{"formula": "Ba3SbBO3", "sg": "P63/mmc", "xc": "r2SCAN+rVV10", "bulk modulus [GPa]": 50}
{"formula": "Mg2Al2Te2Se3", "sg": "P-3m1", "xc": "r2SCAN+rVV10", "bulk modulus [GPa]": 34}